LAK on r²SCAN geometries predicts that La-doped cubic SrTiO$_{3}$ (Pm-3m) with 12.5% of the Sr sites substituted (2.1×10²¹ cm⁻³) (periodic array of neutral dopants, at the undoped r2SCAN lattice, no spin-orbit coupling) (remark: not checked against measurements; forms that distort the whole host were lower) has a ΔE$_{V}$ on doping (host-core aligned) of -0.135 eV, a retained spectral weight at the valence band maximum (VBM) of 99 %, a La character of the VBM of 0.5 %, a shift of the conduction band minimum on doping, referenced to the host atomic cores of 0.097 eV, a Bloch character retained by the conduction band edge of 100 % and a percentage contribution of lanthanum to the conduction band minimum (CBM) of 0.6 %. DFT-r2SCAN predicts that an H atom (of a hydroxyl; nearest O at 0.973 and 1.98 Å; its O has Ga at 2.05 Å (which has 6 O), In at 2.15 Å (6 O)) at interstitial H (charge +1; as a hydroxyl; nearest metals Ga at 2.2 Å, In at 2.6 Å, In at 3.0 Å, Ga at 3.1 Å and In at 3.2 Å) in a-In-Ga-O (cation ratio In:Ga = 3:1) (remark: such values missed their lab check, which had only other elements; a learned potential made the glass) has a ²H C_Q of 0.274 MHz and an electric-field-gradient (EFG) asymmetry η of 0.07. PBEsol on r²SCAN geometries gives Ta migration by the vacancy mechanism in MoN (Pnma) (on Mo's site, paired with a vacancy of Mo, axes b < c < a, rich limits set by the pure elements or spontaneous vacancies, ignoring other compounds) (remark: the same calculation in r2SCAN missed its lab check; the perfect host can distort, which makes this less sure; a lower path may be missing; diffusion in real samples may be far faster) a diffusion activation energy at the equilibrium vacancy concentration under Mo-rich conditions of 4.10 eV and a diffusion activation energy at the equilibrium vacancy concentration under N-rich conditions of 3.03 eV. r²SCAN with half a core hole predicts that an O atom (neighbours Ga at 1.89 Å (which has 4 O), Zn at 1.93 Å (3 O), Ga at 1.96 Å (5 O); 2.99 Å from the defect) at an O vacancy (charge 0; the missing O was bonded to 2 Ga and 1 Zn; nearest metals Ga at 1.5 Å, Ga at 1.6 Å, Zn at 1.9 Å, Ga at 3.5 Å and Zn at 3.5 Å) in amorphous In-Ga-Zn-O (In:Ga:Zn = 1:3:2) (remark: such values missed their lab check; a learned potential made the glass) has a defect-induced shift of the same atom's O K-edge onset of -1.10 eV and an O K-edge absorption centroid shift relative to the same atom without the defect of 0.01 eV. DFT-r2SCAN predicts that an O atom (bonded to 2 In and 2 Zn; 2.61 Å from the defect) at an O vacancy holding one H (charge +1; as H on metal; the missing O was bonded to 1 In and 2 Zn; nearest metals Zn at 1.9 Å, Zn at 1.9 Å, In at 2.8 Å, Ga at 3.2 Å and Ga at 3.4 Å) in amorphous In-Ga-Zn-O (In:Ga:Zn = 1:1:2) (remark: such values missed their lab check; a learned potential made the glass) has a C_Q(¹⁷O) of 2.11 MHz and an electric-field-gradient (EFG) asymmetry η of 0.83. HSE06 at r²SCAN's lattice predicts that Be on Ga's site next to S on O's site in β-Ga2O3 (C2/m) (charge +1, at a 4-fold site of Ga and a 3-fold site of O, C1 symmetry, local vibrational mode: the only one) (remark: its lab check passed, but had no case like this; may lie within the host's longitudinal optical band) has a mode frequency (harmonic) of 848 cm⁻¹. RPBE at r²SCAN's lattice gives the $\mathrm{C_{Al}}$ defect in Al1 N1 (charge 0, Cs symmetry) an interatomic distance d_C–N from the defect C, averaged over 3 adjacent N atoms of 1.488 Å. HSE06-D3(BJ)//r²SCAN+rVV10 predicts that the etch step SF4(g) → F (on 2 Zn) + SF3 (on 1 O) (SF4 breaking its S-F bond) on bare wurtzite ZnO(10-10) (1.34 nm² cell) (remark: not checked against measurements; a barrierless path may exist; the path starts from an adduct; the saddle covers only a later part of the step) has a ΔE‡ relative to the adsorbed reactants of 0.03 eV and a ΔE‡ measured from the separated reactants of -1.24 eV.